Simulation summary

* triclinic P4Sn3Zn3 (space group P-1, no. 2): r2SCAN+rVV10 net spin moment 0.0 μB/atom
* tetragonal Cu2O4Ta (space group P4122, no. 91): DFT-r2SCAN net spin moment 0.1 μB/atom
* orthorhombic OV (space group Pmmn, no. 59): r2SCAN+rVV10 net spin moment 0.0 μB/atom
* rhombohedral C2CeTa (space group R-3m, no. 166): DFT-r2SCAN net spin moment 0.0 μB/atom
* cubic Ir2O3 (space group Pn-3m, no. 224): DFT-r2SCAN net spin moment 0.0 μB/atom
* tetragonal N4NiWZr (space group P4122, no. 91): DFT-r2SCAN net spin moment 0.0 μB/atom
* triclinic Bi6FeNb3O18 (space group P1, no. 1): DFT-HSE06 net spin moment 0.0 μB/atom
* tetragonal Mo2N3Y (space group I-4m2, no. 119): DFT-r2SCAN (remark: the magnetic order is undecided) net spin moment 0.0 μB/atom